1. AsSbSe$_3$ [R3m]: PBE+D3(BJ) volume 24.2 Å³/atom